Calculated properties

When a Ga atom occupying an Al lattice site in MoNiCuAl in #47 (Ga doping level: 25%) is calculated with PBEsol, the lattice parameter a is 3.646 Å, the unit-cell parameter b is 3.714 Å, the c-axis length is 3.794 Å, the average distance from the dopant site to its 12 nearest neighbors is 2.638 Å and the change in cell volume per atom is 0.024 %.